Calculated properties

When the MgY3Pd2CuAl2(110) surface (Amm2, No. 38) (5.7 Å thick layer) is calculated with HSEsol, the electronic density of states near the Fermi level (within about 0.2 eV) is 0.498 states/eV per atom.

We ran optB88-vdW on the CoPdSi4(11-20) surface (R-3m, No. 166) (5.8 Å thick layer) (remark: doubtful: the cell's symmetry or starting geometry may have kept it from a lower structure) and found that its electronic density of states near the Fermi level (within about 0.2 eV) is 0.515 states/eV per atom.